Simulation summary

ordered Sn₀.₇₅Si₀.₂₅C [P-43m], Hᵢ[0] defect, relative to the pure elements, supercell of 32 atoms; PBE+D3 (remark: doubtful: it includes the strain energy of another functional's geometry); formation energy: 2.39 eV